Calculated properties

LC-ωPBE-D3(BJ)/SMD//B3LYP-D4 gives the aqueous cleavage of the Si-O bond of Si(OH)F2-OSiH3 (a cluster model of SiO2) by HF2⁻ (3 further explicit waters, etchant at 1 mol/L, an alternative to the lowest path found, associative path) (remark: this method missed its lab check) a Gibbs energy barrier at 25 °C (largest rise from the reactants or any minimum reached first) of 34.6 kJ/mol.
HSE06 on r2SCAN geometries gives arsenic replacing selenium at the intrinsic stacking fault on the (111) plane in ZnSe in No. 216 (charge state -1) (remark: not checked against measurements) a segregation energy (on the site nearest the fault plane, negative if bound, from the side of the polar fault on which the guest's energy is lower) of 0.020 eV and a segregation energy (on the lowest site near the fault, negative if bound, from the side of the polar fault on which the guest's energy is lower) of 0.002 eV.